{"compound": "low-cristobalite SiO₂(101) (single-silanol coverage: 4.9 nm⁻²)", "system": "band of the antisymmetric N-H stretch of NH2 bonded to Hf (one mode per cell) at the reacting site after the step O-HfCl3* + NH3 → O-HfCl2(NH2)* + HCl (earlier: HfCl4 binds at O-H and loses Cl as HCl), cell area 1.6 nm²", "method": "GGA-PBEsol", "remark": "not checked against measurements; the product may have lower forms", "infrared intensity (per cell, field normal to the surface) [km/mol]": 11}
{"compound": "amorphous form of InGaZnO₄", "system": "Zn atom (bonded to 4 O; 2.55 Å from the defect) at an O vacancy (charge +2; the missing O was bonded to 2 In and 2 Zn; nearest metals Zn at 2.2 Å, In at 2.3 Å, In at 2.4 Å, Zn at 2.5 Å and Zn at 3.4 Å)", "method": "r²SCAN", "remark": "such values missed their lab check; a learned potential made the glass", "quadrupole coupling C_Q of ⁶⁷Zn [MHz]": 27.7, "field-gradient asymmetry η": 0.49}